With PBE, we obtain for a Bi-on-Ti substitution in layered LiTiO<sub>2</sub> (14.3% Bi substitution) (remark: doubtful) a mean density of states in a window of roughly ±0.4 eV centred on E<sub>F</sub> of 0.422 states/eV per atom.

Calculations on MoReS<sub>3</sub>Se (Pm) with PBE+D3(BJ) yield a mean density of states in a window of roughly ±0.4 eV centred on E<sub>F</sub> of 0.412 states/eV per atom.

With PBE, we obtain for a C-on-N substitution (next to 4 Nb and 2 Ta) in ordered Ta<sub>0.5</sub>Nb<sub>0.5</sub>N (Pmm2) (12.5% C substitution) (remark: doubtful) a mean density of states in a window of roughly ±0.4 eV centred on E<sub>F</sub> of 0.237 states/eV per atom.

Calculations on Li<sub>3</sub>Ag (Fm-3m) with r²SCAN+D3(BJ) yield a mean density of states in a window of roughly ±0.4 eV centred on E<sub>F</sub> of 0.339 states/eV per atom.

With PBEsol, we obtain for a neutral S vacancy (next to 4 Mo) in Mo<sub>6</sub>SbS<sub>8</sub> (R-3) (supercell of 30 atoms) a mean density of states in a window of roughly ±0.4 eV centred on E<sub>F</sub> of 0.460 states/eV per atom.

Calculations on Au<sub>5</sub>Bi (R32) with LDA yield a mean density of states in a window of roughly ±0.4 eV centred on E<sub>F</sub> of 0.310 states/eV per atom.

Calculations on Y substituting for Ca in CaSi2 (C2/m) (1 in 12) with PBEsol yield a mean density of states in a window of roughly ±0.4 eV centred on E<sub>F</sub> of 0.309 states/eV per atom.

With LDA, we obtain for a neutral Cu vacancy in RuCuAl<sub>4</sub> (R-3m) (supercell of 24 atoms) a mean density of states in a window of roughly ±0.4 eV centred on E<sub>F</sub> of 0.396 states/eV per atom.

With SCAN, we obtain for CsCl-type LiHg a mean density of states in a window of roughly ±0.4 eV centred on E<sub>F</sub> of 0.305 states/eV per atom.

With PBEsol, we obtain for CsAgF3 (I4/mcm) a mean density of states in a window of roughly ±0.4 eV centred on E<sub>F</sub> of 0.244 states/eV per atom.

Calculations on a neutral O vacancy in rock-salt nickel oxide (supercell of 32 atoms) with vdW-DF2 (remark: doubtful) yield a mean density of states in a window of roughly ±0.4 eV centred on E<sub>F</sub> of 1.056 states/eV per atom.

With r²SCAN+rVV10, we obtain for Mo3ReS6Se2 (Cm) a mean density of states in a window of roughly ±0.4 eV centred on E<sub>F</sub> of 0.246 states/eV per atom.

Calculations on a Ni-on-Co substitution (site 2 of 2) in NbCo<sub>2</sub> (R-3m) (25% Ni-doped, under +0.5% (111) epitaxial strain) with PBE yield a mean density of states in a window of roughly ±0.4 eV centred on E<sub>F</sub> of 1.522 states/eV per atom.

Calculations on V substituting for Hf in HfFe2 (Fd-3m) (1 in 8) with PBEsol (remark: doubtful) yield a mean density of states in a window of roughly ±0.4 eV centred on E<sub>F</sub> of 0.999 states/eV per atom, a spin polarization P close to the Fermi level of -12.44 %, a net spin magnetic moment per cell of 23.32 μB and a max. atomic spin moment m<sub>s</sub> of 1.757 μB.

Calculations on a neutral native N interstitial in Ga<sub>3</sub>AlN<sub>3</sub>As (P3m1) (supercell of 48 atoms) with r²SCAN+D4 yield a mean density of states in a window of roughly ±0.4 eV centred on E<sub>F</sub> of 0.090 states/eV per atom.

With r²SCAN, we obtain for Fe<sub>9</sub>CoPt<sub>2</sub> (P2/m) a mean density of states in a window of roughly ±0.4 eV centred on E<sub>F</sub> of 0.533 states/eV per atom, a spin polarization P close to the Fermi level of -50.18 % and a max. atomic spin moment m<sub>s</sub> of 3.105 μB.